{"compound": "substitutional N at the O site in amorphous InGaZnO4", "system": "fourfold O site in the pristine host, with Zn at 1.97 Å and In at 2.06, 2.20 and 2.21 Å", "method": "r2SCAN", "remark": "a learned potential made the glass; not checked against measurements, and a related check on crystals missed; a single hole may be bound too weakly; one site in one model", "charge-state transition level (0/1−) under the CBM [eV]": 0.75, "charge-state transition level (0/1−) referenced to the VBM [eV]": 0.50}